Calculated properties

Within r2SCAN+rVV10 with HSE06 band edges, SiS₂ (010) [Ibam] deposited on Cs₂HgO₂ (001) [I4/mmm] is found to have a band offset VBM(SiS₂) − VBM(Cs₂HgO₂) of -2.87 eV and a band offset CBM(SiS₂) − CBM(Cs₂HgO₂) of -2.41 eV.
RuO2 on CdS(0001) was studied in r²SCAN, where its γ_int equals 0.381 J/m2.
Within r2SCAN+rVV10, Im-3m Cr(100) on P-3m1 Ni2In3(01-11) is found to have a separation work of 2.91 J/m2, a closest atomic contact across the interface of 2.59 angstrom and a contact potential difference of -0.483 eV.
Within r2SCAN+rVV10, the TiO (201) [C2/m]/Bi₂O₂Te (103) [I4/mmm] interface (remark: this method failed a lab check: work of separation) is found to have a separation work of 2.59 J/m2.